| Compound | Space group | Method | Computed band gap [eV] |
|---|---|---|---|
| HfSn3S7Se | R3m | DFT-r2SCAN | 0.95 |
| C6H18BGaO | P21/c | HSE06+D3 | 6.85 |